First-principles data

film of trigonal HfS$_2$(0001) on InSe(0001) [P6$_3$/mmc]; r²SCAN+rVV10; ideal work of separation (W$_{sep}$): 0.239 J m-2; minimum distance across the interface d$_{min}$: 3.48 Å; interface dipole (ID): 0.0905 eV
R-3 CaMgC2O6(10-14) on P21 Te2O5(100); r²SCAN+rVV10; ideal work of separation (W$_{sep}$): 1.01 J m-2; minimum distance across the interface d$_{min}$: 1.97 Å; interface dipole (ID): -1.81 eV
RbLaS2 (0001) (R-3m) grown on BaO2 (110) (I4/mmm); r²SCAN+rVV10; ideal work of separation (W$_{sep}$): 0.267 J m-2; minimum distance across the interface d$_{min}$: 2.77 Å; interface dipole (ID): -0.177 eV
film of cubic BaO(100) on orthorhombic BaTiO$_3$(100), lattice match 3; r²SCAN+rVV10; ideal work of separation (W$_{sep}$): 2.38 J m-2; minimum distance across the interface d$_{min}$: 1.89 Å; interface dipole (ID): -3.18 eV
Im-3m W(110) on Pm-3m HfIr3(110); r²SCAN+rVV10; ideal work of separation (W$_{sep}$): 5.94 J m-2; minimum distance across the interface d$_{min}$: 2.52 Å; interfacial contact potential: 0.164 eV
film of fcc Pd(111) on hexagonal WN(0001), lattice match 3; r²SCAN+rVV10; ideal work of separation (W$_{sep}$): 5.43 J m-2; minimum distance across the interface d$_{min}$: 2.45 Å; interfacial contact potential: -0.0381 eV
film of fcc Ag(110) on cubic BAs(110); r²SCAN+rVV10 (remark: this method failed a lab check: work of separation); ideal work of separation (W$_{sep}$): 1.26 J m-2
film of trigonal Li$_2$ZrF$_6$(10$\bar{1}$0) on rhombohedral Ga$_2$O$_3$(10$\bar{1}$1); r²SCAN+rVV10; ideal work of separation (W$_{sep}$): 0.920 J m-2; minimum distance across the interface d$_{min}$: 1.84 Å; interface dipole (ID): -1.06 eV
P63/mmc TaS2(0001) on R-3m CdCl2(0001); r²SCAN+rVV10 (remark: this method failed a lab check: work of separation); ideal work of separation (W$_{sep}$): 0.217 J m-2
P3121 AlPO4(0001) on P63/mmc MoSe2(0001); r²SCAN+rVV10; ideal work of separation (W$_{sep}$): 0.302 J m-2; minimum distance across the interface d$_{min}$: 2.83 Å; interface dipole (ID): 0.687 eV
film of hexagonal BN(0001) on rhombohedral CdCl$_2$(0001), lattice match 2; r²SCAN+rVV10; ideal work of separation (W$_{sep}$): 0.259 J m-2; minimum distance across the interface d$_{min}$: 3.37 Å; interface dipole (ID): -0.0233 eV
P-3m1 SnSe2(0001) on Pc Ag2ZnSiS4(010); r²SCAN+rVV10; ideal work of separation (W$_{sep}$): 0.304 J m-2; minimum distance across the interface d$_{min}$: 2.81 Å; interface dipole (ID): -0.307 eV
film of cubic PbS(100) on cubic PbTe(100); r²SCAN+rVV10; ideal work of separation (W$_{sep}$): 0.452 J m-2; minimum distance across the interface d$_{min}$: 3.32 Å; interface dipole (ID): -0.211 eV
film of rhombohedral Sb$_2$Te$_3$(0001) on rhombohedral KBrO$_3$(11$\bar{2}$0); r²SCAN+rVV10; ideal work of separation (W$_{sep}$): 0.223 J m-2; minimum distance across the interface d$_{min}$: 3.21 Å; interface dipole (ID): 0.0544 eV
film of perovskite Ti$_3$AlC(110) on rhombohedral Al$_2$O$_3$(0001); r²SCAN+rVV10 (remark: this method failed a lab check: work of separation); ideal work of separation (W$_{sep}$): 3.27 J m-2
film of fcc Au(111) on bcc V(110); r²SCAN+rVV10; ideal work of separation (W$_{sep}$): 3.88 J m-2; minimum distance across the interface d$_{min}$: 2.55 Å; interfacial contact potential: 0.277 eV
film of orthorhombic GeSe(100) on hexagonal Si$_3$N$_4$(10$\bar{1}$0); r²SCAN+rVV10; ideal work of separation (W$_{sep}$): 1.41 J m-2; minimum distance across the interface d$_{min}$: 1.94 Å; interface dipole (ID): -1.23 eV
film of cubic ScAs(100) on TaN(10$\bar{1}$0) [P$\bar{6}$m2]; r²SCAN+rVV10; ideal work of separation (W$_{sep}$): 0.911 J m-2; minimum distance across the interface d$_{min}$: 1.95 Å; interfacial contact potential: -1.13 eV
film of orthorhombic SrRuO$_3$(100) on orthorhombic Sr$_2$Nb$_2$O$_7$(010); r²SCAN+rVV10 (remark: this method failed a lab check: work of separation); ideal work of separation (W$_{sep}$): 1.83 J m-2
film of β-TeO$_3$(01$\bar{1}$2) on hexagonal ZnO(10$\bar{1}$0); r²SCAN+rVV10; ideal work of separation (W$_{sep}$): 1.58 J m-2; minimum distance across the interface d$_{min}$: 1.88 Å; interface dipole (ID): 2.33 eV
film of cubic AlAs(110) on cubic MgTe$_2$(110); r²SCAN+rVV10; ideal work of separation (W$_{sep}$): 0.804 J m-2; minimum distance across the interface d$_{min}$: 2.71 Å; interface dipole (ID): 0.159 eV
film of monoclinic HfTe$_3$(001) on fluorite-type HgF$_2$(100); r²SCAN+rVV10 (remark: this method failed a lab check: work of separation); ideal work of separation (W$_{sep}$): 0.600 J m-2
R-3c AlF3(10-11) on Pnma LaBO3(100); r²SCAN+rVV10; ideal work of separation (W$_{sep}$): 1.86 J m-2; minimum distance across the interface d$_{min}$: 1.87 Å; interface dipole (ID): 3.85 eV
film of monoclinic MgWO$_4$(010) on orthorhombic Si$_2$N$_2$O(010); r²SCAN+rVV10; ideal work of separation (W$_{sep}$): 2.03 J m-2; minimum distance across the interface d$_{min}$: 1.77 Å; interface dipole (ID): -2.46 eV
film of bcc W(110) on hexagonal LaZn$_5$(0001); r²SCAN+rVV10; ideal work of separation (W$_{sep}$): 3.96 J m-2; minimum distance across the interface d$_{min}$: 2.55 Å; interfacial contact potential: 0.0772 eV
film of cubic ZrN(100) on tetragonal HfH$_2$(112); r²SCAN+rVV10; ideal work of separation (W$_{sep}$): 2.59 J m-2; minimum distance across the interface d$_{min}$: 2.17 Å; interfacial contact potential: -1.24 eV
I4/mmm Bi2O2Se(103) on R-3m NaInSe2(10-14); r²SCAN+rVV10; ideal work of separation (W$_{sep}$): 0.822 J m-2; minimum distance across the interface d$_{min}$: 2.23 Å; interface dipole (ID): 0.0126 eV
film of rhombohedral Ba$_2$PCl(10$\bar{1}$4) on cubic CdTe(100); r²SCAN+rVV10; ideal work of separation (W$_{sep}$): 0.830 J m-2; minimum distance across the interface d$_{min}$: 2.55 Å; interface dipole (ID): -2.06 eV
I41/amd TbAsO4(100) on R-3m RbTbS2(0001); r²SCAN+rVV10; ideal work of separation (W$_{sep}$): 0.197 J m-2; minimum distance across the interface d$_{min}$: 2.98 Å; interface dipole (ID): 1.36 eV
film of monoclinic V$_2$O$_5$(001) on δ-ZnCl$_2$(100); r²SCAN+rVV10; ideal work of separation (W$_{sep}$): 0.218 J m-2; minimum distance across the interface d$_{min}$: 2.03 Å; interface dipole (ID): -0.438 eV
film of hexagonal Ti(10$\bar{1}$1) on orthorhombic PtGe(001); r²SCAN+rVV10; ideal work of separation (W$_{sep}$): 3.86 J m-2; minimum distance across the interface d$_{min}$: 2.50 Å; interfacial contact potential: -0.870 eV
film of cubic NaBr(110) on tetragonal K$_2$PdCl$_4$(201); r²SCAN+rVV10; ideal work of separation (W$_{sep}$): 0.233 J m-2; minimum distance across the interface d$_{min}$: 2.77 Å; interface dipole (ID): 0.176 eV